DFT results

At the r2SCAN level, the (110) Zn₃SO₂ surface [Cmc2₁, orthorhombic] (d_slab = 15.3 Å) shows an electron affinity of 4.5 eV.
At the r2SCAN level, the (010) surface of Ge2SeTe [Cm] (8.1 Å film) shows an electron affinity of 4.1 eV.
At the PBE level, the (110) cristobalite-like germanium diselenide surface [I-42d, tetragonal] (d_slab = 10.2 Å) shows an electron affinity of 4.3 eV.
According to HSE06@PBE, a 2D form of Bi₂Te₂S [R3m, rhombohedral] (1L nanosheet) (remark: doubtful) has an electron affinity of 3.9 eV.
At the r2SCAN level, the (110) surface of zinc-blende InP [F-43m] (6.2 Å film) shows an electron affinity of 4.6 eV. In the lab, it shows an electron affinity of 4.38 eV (single crystal, (110) face, photoelectric threshold minus gap).
According to SCAN, the (010) InGaN₂ surface [Cm, monoclinic] (d_slab = 5.0 Å) has an electron affinity of 4.7 eV.
At the WC level, the (10-10) wurtzite zinc sulfide surface [P6₃mc, hexagonal] (d_slab = 6.6 Å) shows an electron affinity of 3.5 eV. Experimentally, ZnS (phase not stated) has an electron affinity of 3.8 eV.
At the WC level, a 2D form of Ge₂SiH (fluorine replacing the outermost hydrogen) shows an electron affinity of 6.2 eV.
According to PBE, the (11-20) CuPt-ordered In₂PAs surface [R3m, rhombohedral] (d_slab = 4.2 Å) has an electron affinity of 3.6 eV.
At the LDA level, a 2D form of In₅GaSe₆ [Cm, monoclinic] (2L) (remark: doubtful) shows an electron affinity of 4.9 eV.
At the PBE0@PBE level, the (001) cubic CsO₄Cl surface (d_slab = 16.2 Å) shows an electron affinity of 0.7 eV.
According to PBE+D3(BJ), the (110) surface of SnSSe [Imma] (8.0 Å film) has an electron affinity of 5.0 eV.
At the LDA level, the (11-20) surface plane of GaN (gallium nitride) [R-3m, rhombohedral] (d_slab = 6.3 Å) shows an electron affinity of 4.0 eV. In the lab, GaN (wurtzite, P63mc) shows an electron affinity of 4.1 eV (298 K).
At the HSE06@PBE level, the (010) MgZnO₂ surface [Cm, monoclinic] (d_slab = 4.9 Å) shows an electron affinity of 3.2 eV.
According to LDA, the (11-20) surface of ilmenite-type MgGeO3 [R-3] (7.4 Å film) has an electron affinity of 4.7 eV.
According to PBE+D3, a sheet of In2Sb2Se3Te3 [Cm] (2 layers) has an electron affinity of 5.0 eV.
According to r2SCAN+rVV10, a 2D form of Sn₂BiSb₃Te₈ [Pm, monoclinic] (1L nanosheet) has an electron affinity of 4.2 eV.
At the MS2 level, a 2D form of BN (boron nitride) shows an electron affinity of 1.0 eV.
At the revTPSS level, the (110) surface of diamond cubic Si [Fd-3m] (7.7 Å film, hydrogen-capped) shows an electron affinity of 3.6 eV.
At the PBE+D3(BJ) level, a 2D form of W₄S₇Te [Cm, monoclinic] (2L) (remark: doubtful) shows an electron affinity of 4.6 eV.
At the HSE06@PBE level, the (110) ZB gallium arsenide surface (d_slab = 6.1 Å) shows an electron affinity of 4.5 eV. In the lab, it shows an electron affinity of 4.07 eV (single crystal, (110) face, photoelectric threshold minus gap).
According to PBE0@PBE, the (010) Na₂Bi₂S₃Te surface [Cm, monoclinic] (d_slab = 6.3 Å) has an electron affinity of 3.6 eV.
According to PBE, the (100) surface plane of LaCuOTe (lanthanum copper oxytelluride) [P4/nmm, tetragonal] (d_slab = 6.3 Å) has an electron affinity of 2.2 eV.
At the HSE06@PBE level, the (100) rutile tin dioxide surface (d_slab = 4.8 Å) shows an electron affinity of 6.2 eV. When SnO2 (rutile, P42/mnm) is measured, the electron affinity is 4.5 eV (approximate, from conduction band minimum versus vacuum).
According to PBE, the (001) Hg₂P₃Cl surface [C2/c, monoclinic] (d_slab = 3.7 Å) has an electron affinity of 3.3 eV.
According to HSE06, a 2D form of PbSnO₂ [I-4m2, tetragonal] (2L) has an electron affinity of 2.6 eV.
At the PBE0@PBE level, the (100) PbFCl-type SrFBr surface (d_slab = 6.3 Å) shows an electron affinity of 1.2 eV.
At the PBEsol level, the (11-20) surface of CuPt-ordered InAlP2 [R3m] (10.1 Å film) shows an electron affinity of 4.4 eV.
At the PBEsol level, the (11-20) surface of CdHgSSe [P3m1] (6.5 Å film) shows an electron affinity of 4.4 eV.
According to r2SCAN, a neutral O vacancy in a sheet of Tl2O (36-atom cell) has an electron affinity of 3.8 eV.
At the LDA level, the (11-20) Si₂CGe surface [R3m, rhombohedral] (d_slab = 3.4 Å) shows an electron affinity of 4.3 eV.
At the HSE06+D3(BJ)-ATM level, the (10-10) Sc₂InN₃ surface [P-3m1, trigonal] (d_slab = 5.6 Å) shows an electron affinity of 3.2 eV.